r2SCAN-D4//ωB97X-D3(BJ) gives the gas-phase ion-pair formation e⁻ + EtCOMe → CH3C(O)CH2⁺ (rearranged) + CH3⁻ + e⁻ (parent molecule: 2-butanone) (remark: not checked against measurements) a thermochemical threshold energy at 0 K of 10.29 eV. PBE0-D3(BJ)//ωB97X-D3(BJ) gives dissociative ionization of gaseous SiH₂I₂ into SiH₂I + I⁺ + 2 e⁻ by electron impact (remark: not checked against measurements) a thermochemical threshold energy at 0 K of 13.41 eV. r2SCAN-D4//ωB97X-D3(BJ) predicts that the gas-phase dissociative ionization e⁻ + Ni(CO)2(thf) → Ni(CO)(thf)⁺ + CO + 2 e⁻ (thf: tetrahydrofuran) (remark: not checked against measurements; the double hybrid and the other functionals disagree) has a thermochemical threshold energy at 0 K of 8.38 eV. CCSD(T)//ωB97X-D3(BJ) gives the gas-phase dissociative ionization e⁻ + BF(NH3) → B(NH3) + F⁺ + 2 e⁻ (remark: not checked against measurements) a thermochemical threshold energy at 0 K of 24.62 eV. ωB97M-V//ωB97X-D3(BJ) gives the gas-phase dissociative ionization e⁻ + SnH3(NHtBu) → SnH2(NHtBu) + H⁺ + 2 e⁻ (remark: not checked against measurements) a thermochemical threshold energy at 0 K of 16.51 eV. B2GP-PLYP-D3(BJ)//ωB97X-D3(BJ) predicts that the gas-phase ion-pair formation e⁻ + RuH(CO)4 → RuH(CO)3⁻ + CO⁺ + e⁻ (remark: not checked against measurements) has a thermochemical threshold energy at 0 K of 12.98 eV. PBE0-D3(BJ)//ωB97X-D3(BJ) predicts that the gas-phase dissociative ionization e⁻ + GeH3Ph → GeH2Ph + H⁺ + 2 e⁻ (remark: not checked against measurements) has a thermochemical threshold energy at 0 K of 17.00 eV. r2SCAN-D4//ωB97X-D3(BJ) predicts that the gas-phase dissociative ionization e⁻ + AlH(tBu) → AlH + tBu⁺ + 2 e⁻ (remark: not checked against measurements) has a thermochemical threshold energy at 0 K of 8.25 eV.